Calculated properties

AgAu (P4/mmm, tetragonal), superlattice, 3/3 stacking by DFT-LDA -> cell volume per atom 17 Å3/atom